OFR2 gives rhombohedral Bi1 Fe1 Na1 O6 Ti1 [#146] (remark: doubtful: it includes the strain energy of another functional's geometry) an energy of mixing from NaFe2BiO6 and NaTi2BiO6 in the R3 structure of 51.17 meV/atom.